ordered BaTe0.25Se0.5S0.25 (#74)
functional: r²SCAN+rVV10
average electron effective mass: 0.45 m0

AcBiV2O8 (#119)
functional: r2SCAN meta-GGA
average electron effective mass: 1.70 m0